| crystal | system | theory | remark | ΔE_rxn for the same dissociation from isolated reactants to the lowest-energy product located (not necessarily the bonding shown in the equation) [eV] |
|---|---|---|---|---|
| hydroxylated anatase TiO₂(001) surface with 4.7 terminal OH per square nanometre | etch step HCl(g) → Cl (on 1 Ti) + H (on 1 O) (HCl splitting its H-Cl bond, starting over Ti and O), 1.28 nm² surface cell | rev-vdW-DF2//r2SCAN+rVV10 | not checked against measurements; other bonds change too | -0.48 |